Simulation summary

| Crystal | Space group | Case | Functional | Remark | Result |
|---|---|---|---|---|---|
| monoclinic HfO2 | P21/c | Sr on Hf's site next to interstitial H, charge 0, spin 1/2, about C1 symmetry, nucleus: O with 1 O at 2.08 Å and 4 Hf at 2.18 to 2.44 Å, 2.08 Å from the atom with the most spin | r²SCAN on HSE06 geometries | this charge is never the stable one | nuclear quadrupole coupling constant of ¹⁷O -6.10 MHz; spin density integrated over the atom's Voronoi cell 0.401 electrons |
| alpha-aluminium oxide | - | calcium–copper defect pair ($\mathrm{Ca_{Al}}$–$\mathrm{Cu_{i}}$), charge +2, spin 1, about C1 symmetry, nucleus: O with 4 Al at 1.90 to 2.13 Å and 1 Cu at 1.92 Å, 1.92 Å from the atom with the most spin | HSE06 | the sign means little, as η is near 1 | nuclear quadrupole coupling constant of ¹⁷O -3.45 MHz; nuclear quadrupole coupling asymmetry η 0.94 |
| monoclinic zirconium oxide | P2$_{1}$/c | titanium–fluorine defect pair ($\mathrm{Ti_{Zr}}$–$\mathrm{F_{i}}$), charge -2, spin 1/2, about C1 symmetry, nucleus: O with 1 Ti at 2.00 Å and 2 Zr at 2.03 to 2.04 Å, 2.0 Å from the atom with the most spin | r²SCAN on HSE06 geometries | - | nuclear quadrupole coupling constant of ¹⁷O 1.80 MHz; spin density integrated over the atom's Voronoi cell 0.017 electrons |